crystal, method, remark, thermochemical threshold at 0 K [eV]
gas-phase dissociative ionization e⁻ + Zr(iPr)(OMe)3 → Zr(OMe)3 + iPr⁺ + 2 e⁻, PBE0-D3(BJ)//ωB97X-D3(BJ), not checked against measurements, 9.91